Simulation summary

hydrogenated amorphous silicon carbonitride (SiCN:H) with 39% H (modelled as Si36N22C28H54), reaction Si-N + HBr → Si-Br + H-N of one molecule with one Si-N bond, at one 1.76 Å bond picked as typical, with the attacked Si bonded to 1 H, 1 N and 2 C, and the leaving N to 3 Si at angles of 106° and 117° to the bond, with the molecule beside it, before it reacts; r2SCAN+rVV10 (remark: the glass is a bond-switching model); Si(attacked)–N(leaving) distance: 1.79 Å; distance of the molecule's bromine atom from the attacked silicon atom: 3.30 Å; distance between the attacking molecule's bromine and the transferring hydrogen: 1.46 Å; distance of the transferred hydrogen atom from the leaving nitrogen atom: 1.96 Å
H-phase Ti2CS, DFT-r2SCAN optimised crystal structure; DFT-PBEsol; Sharvin conductance per unit area through the (0001) plane: 0.219 ×10¹⁵ S/m²; Sharvin conductance per unit area through the (10-10) plane: 0.266 ×10¹⁵ S/m²; Sharvin conductance per unit area through the (11-20) plane: 0.269 ×10¹⁵ S/m²; Sharvin conductance per unit area through the (10-11) plane: 0.267 ×10¹⁵ S/m²
β-Si3N4(0001) with 6.0 NH2 and 6.0 NH per nm², reaction N-H* + SiH4 → N-SiH3* + H2 (first ligand exchange), 1.50 nm² cell; HSE06-D3(BJ)//r2SCAN+rVV10 (remark: not checked against measurements); adsorption energy prior to reaction, negative for binding: -0.29 eV; reaction energy from separated reactants to separated products: -0.60 eV; product-complex energy relative to the separated reactants (products adsorbed, not yet desorbed): -0.68 eV; energy required to desorb the gaseous product: 0.08 eV
amorphous InGaZnO4 (cooled at 3 K/ps), O atom (bonded to 2 In and 2 Ga at 1.86 to 2.40 Å), defect-free, quenched sample 4; r2SCAN with semicore states (remark: such values missed their lab check; a learned potential made the glass); ¹⁷O NMR quadrupolar coupling parameter C_Q: 4.44 MHz